First-principles data

PBEsol run on Au2PdIn [I-4m2] finished: density of states within about 0.2 eV of the Fermi energy = 0.388 states/eV per atom, Hill-averaged shear modulus GH = 27.62 GPa, E_VRH = 78.21 GPa, elastic tensor component C11 = 176.4 GPa, elastic tensor component C12 = 147.2 GPa, elastic tensor component C13 = 143.1 GPa
r2SCAN+rVV10 run on BaCuZnIn [R3m], on the lattice of BaPtZnIn finished: density of states within about 0.2 eV of the Fermi energy = 0.670 states/eV per atom, Fermi-surface average of vF = 4.200 10⁵ m/s